First-principles data

- wurtzite Al₀.₆₇Sc₀.₃₃N(0001) capacitor with short-circuited Pt(111) electrodes, 8 cation planes thick, ordered alloy with zigzag chains of the rarer cation, fcc Pt strained to fit the film, abrupt single-domain model, with Mg in place of all the outermost cations at its top interface, polarized away from the top interface: PBEsol on r²SCAN+rVV10 geometries (remark: not checked against measurements) ΔΦ_Bn (top interface, vs. stoichiometric interface) 0.23 eV
- zero-bias MIM junction of FE Hf₀.₅Zr₀.₅O₂(111) (Pca2_1) with Ru(0001) on both sides, 6 cation planes thick, ordered alloy, hcp Ru strained to fit the film, abrupt single-domain model, polarization counted from cubic fluorite, with 1/4 O added for each outermost cation at its top interface, polarized toward the top interface: LDA on r²SCAN+rVV10 geometries (remark: not checked against measurements) ΔΦ_Bn (top interface, vs. stoichiometric interface) -0.05 eV
- tetragonal (P4mm) BaTiO₃(001) sandwiched between RuO₂-terminated SrRuO₃(001) electrodes under short-circuit conditions, 17 cation planes thick, ending in BaO, cubic perovskite SrRuO3 strained to fit the film, abrupt single-domain model, with La in place of all the outermost cations at its top interface, polarized away from the top interface: TASK on r²SCAN+rVV10 geometries (remark: not checked against measurements; sensitive to spin; a band edge is near the Fermi level in r2SCAN+rVV10, so carriers may spill into the film; sensitive to spin in the reference capacitor) ΔΦ_Bn (top interface, vs. stoichiometric interface) -0.76 eV
- a shorted capacitor of polar (Pca21) Hf0.5Zr0.5O2 (001) between Mo(110) electrodes, 8 cation planes thick, ordered alloy, bcc Mo strained to fit the film, abrupt single-domain model, polarization counted from cubic fluorite, with 1/2 N added for each outermost cation at its top interface, polarized away from the top interface: TASK on r²SCAN+rVV10 geometries (remark: not checked against measurements) ΔΦ_Bn (top interface, vs. stoichiometric interface) -0.11 eV